Task: estimate the DFT (PBEsol) result for a (110) film of BaInSr (≈14 Å thick, Ba → Na substitution at the outermost Ba sites).
Answer: work function 2.85 eV

Q: What does DFT (PBEsol) give for La4SrTe5(100) (I4/mmm) (4.5 Å slab)?
A: The work function is 2.77 eV.

Task: estimate the DFT (r2SCAN) result for CoFe4(0001) (P-3m1) (19.2 Å slab).
Answer: work function 5.24 eV

Task: estimate the MS1 result for PbTe2(100) (I4/mcm) (10.3 Å slab).
Answer: work function 4.69 eV

Task: estimate the r²SCAN+rVV10 result for CoPdTi2(110) (P4/mmm) (5.9 Å slab) (remark: doubtful).
Answer: work function 4.11 eV

Task: estimate the r²SCAN+SOC result for the (11-20) surface of PtPd5 (P-6m2) (5.4 Å film).
Answer: work function 5.09 eV

Q: What does DFT (r2SCAN) give for CaSr8(001) (I4/mmm) (11.8 Å slab)?
A: The work function is 2.60 eV.

Q: What does optB86b-vdW give for Ir4PdSc5(110) (P4/mmm) (8.9 Å slab)?
A: The work function is 4.23 eV.

Task: estimate the mBEEF result for HfRuSi(010) (Pnma) (4.0 Å slab).
Answer: work function 4.47 eV

Q: What does DFT (PBEsol) give for the (110) surface of FePt4Pd (P4/mmm) (5.8 Å film)?
A: The work function is 5.39 eV.

Task: estimate the hybrid DFT (HSE06) result for Fe2NiPt(11-20) (R-3m) (5.2 Å slab).
Answer: work function 4.31 eV

Task: estimate the hybrid DFT (HSE06) result for Ag4Cu3(100) (I4mm) (5.6 Å slab) (remark: doubtful: the cells may differ in a second way, such as a distortion that only some of them made, so their differences needn't come from the stated change).
Answer: work function 4.32 eV

Task: estimate the optB88-vdW result for the (110) surface of Ir3Rh5 (P4/mmm) (9.5 Å film).
Answer: work function 5.61 eV

Q: What does DFT (PBEsol) give for CdMgSe2(11-20) (R-3m) (5.9 Å slab)?
A: The work function is 4.60 eV.

Task: estimate the DFT (PBEsol) result for AuMg2Sn(110) (P4/mmm) (9.2 Å slab).
Answer: work function 3.79 eV

Q: What does BEEF-vdW give for Ge2Nb2Ta(100) (P4/mbm) (10.2 Å slab)?
A: The work function is 4.47 eV.

Q: What does MS-B86bl give for the (100) surface of Nb8Sn (I4/mmm) (9.8 Å film)?
A: The work function is 3.67 eV.

Q: What does optB86b-vdW give for Ir2Rh(001) (I41/amd) (5.7 Å slab)?
A: The work function is 5.40 eV.

Task: estimate the DFT (r2SCAN) result for a (11-20) film of Al4Co2PtRu (~8 Å thick ({110} of the parent cubic lattice), outermost Al replaced by Si) (remark: doubtful).
Answer: work function 4.87 eV

Q: What does r²SCAN+SOC give for Mo6NbTa5(001) (Immm) (13.5 Å slab)?
A: The work function is 4.67 eV.

Task: estimate the HSE12s result for Ga2MnPd(110) (P4/mmm) (5.9 Å slab) (remark: doubtful).
Answer: work function 4.51 eV

Task: estimate the DFT (PBEsol) result for CoPdZn2(110) (P4/mmm) (8.2 Å slab).
Answer: work function 4.63 eV

Q: What does vdW-DF2 give for a sheet of AlGeTe3 (Cmc21) (layer count 1)?
A: The work function is 5.40 eV.

Q: What does DFT (PBEsol) give for RuTi2(110) (Cmcm) (8.9 Å slab)?
A: The work function is 3.71 eV.

Q: What does DFT (r2SCAN) give for the (110) surface of Pt5Ge (C2/m) (13.4 Å film)?
A: The work function is 5.41 eV.

Q: What does DFT (PBEsol) give for the (11-20) surface of YNi4ZnSn2 (R-3m) (4.2 Å film)?
A: The work function is 4.33 eV.

Q: What does DFT (PBEsol) give for LaNRu2Si2(100) (I4/mmm) (10.2 Å slab)?
A: The work function is 4.29 eV.

Task: estimate the hybrid DFT (HSE06) result for AgLa2Sn2(100) (P4/mbm) (7.6 Å slab).
Answer: work function 2.71 eV

Task: estimate the hybrid DFT (HSE06) result for a (110) film of AlCuPt (≈8 Å thick, Cu → Co substitution at the outermost Cu sites) (remark: doubtful).
Answer: work function 4.37 eV

Task: estimate the DFT (PBEsol) result for the (010) surface of Al3B2P4As (Cm) (5.3 Å film).
Answer: work function 5.25 eV

Q: What does hybrid DFT (HSE06) give for Al3Au2NiSc2Zr(010) (Amm2) (18.7 Å slab)?
A: The work function is 3.85 eV.

Q: What does DFT (LDA) give for the Cl_Se defect (next to 2 Pt and 1 Ta) in a sheet of PtS2Se2Ta (6.25% Cl doping)?
A: The work function is 5.05 eV.